Computed values

formula; space group; case; functional; remark; electron effective mass m* [m0]; measured
Bi₃AsSe₃; P2₁/m, monoclinic; -; LDA; -; 0.21; -
ordered HfS₁.₂Se₀.₈; C2/m, monoclinic; freestanding sheet, 2 layers; r2SCAN+rVV10; doubtful; 0.66; -
B₄P₃As; I4̄2m, tetragonal; -; HLE16; doubtful; 0.34; -
digallium pentatelluride; Cmc2₁, orthorhombic; -; r2SCAN+D3(BJ); -; 0.31; -
Sr₄SbAsBr₂; I4̄m2, tetragonal; -; PBEsol; -; 0.36; -
Re₂SSeTe₂; P1̄, triclinic; freestanding sheet, 3 layers; r2SCAN; -; 1.48; -
Ba₅SrS₆; C2/m, monoclinic; -; HSE06; doubtful; 0.43; -
Rb₂LiCoCl₆; P3̄m1, trigonal; -; r2SCAN; doubtful; 2.16; -
In2Ga2SSe3; Pm; sheet, 2 layers; r2SCAN+D3(BJ); -; 0.20; -
Ni₃PtO₈; P3̄m1, trigonal; -; rev-vdW-DF2; doubtful; 0.97; -
Cu2HgSiTe4; Pmn21; -; r2SCAN; -; 0.07; -
Sc₃GaAlN₅; Imm2, orthorhombic; -; PBEsol; -; 0.32; -
BaSrPd₂Te₂; Pc, monoclinic; -; mBJ; -; 0.24; -
GaAl₂AsSb₂; I4̄m2, tetragonal; -; r2SCAN; -; 0.10; -
SnWMoS₆; Cm, monoclinic; -; rVV10; doubtful: the gap is so narrow that the bands may be inverted; 0.81; -
α-PbO2-type tin(IV) oxide; Pbcn, orthorhombic; -; r2SCAN; -; 0.21; SnO2 (P42/mnm): electron mass 0.3 m_e (density-of-states)
LiSr4Ta3O12; Im-3m; -; PBEsol; -; 0.67; -
MgAg₂TiS₄; I4̄, tetragonal; -; PBEsol; doubtful; 1.08; -
ordered WS₁.₅Te₀.₅; P2/m, monoclinic; freestanding sheet, 3 layers; HISS; -; 0.52; -
BiInTeS₂; Pm, monoclinic; -; rVV10; -; 0.24; -
In4GaAs5; I-4; -; r2SCAN; doubtful: the gap is so narrow that the bands may be inverted; 0.01; -
Ag₂MnCr₂S₆; C2/m, monoclinic; -; WC; doubtful: the gap is so narrow that the bands may be inverted; 0.56; -
Sb₃AsN₄O₄; P1, triclinic; -; r2SCAN; -; 0.48; -
MgBeSe₂; I4̄2d, tetragonal; -; PBEsol; -; 0.38; -
Cd₄Zn₆Se₃STe₆; Cm, monoclinic; -; r2SCAN; -; 0.12; -
NaRhSe2; R-3m; -; PBEsol; -; 0.25; -
YScTa2O8; P2; -; PBEsol; doubtful; 1.75; -
FrLiZnPo₂; I4̄m2, tetragonal; -; r2SCAN+D3(BJ)-ATM; -; 0.11; -
PdPtSn₂S₈; P1̄, triclinic; -; LDA; doubtful: the gap is so narrow that the bands may be inverted; 0.56; -
AlInV2O8; C2/m; -; GAM; doubtful; 4.07; -
Zn₂Cd₄S₅Se; P1, triclinic; -; SG4; -; 0.12; -
InAlSe₃; R3m, rhombohedral; freestanding sheet, 1 layer; TASK; -; 0.49; -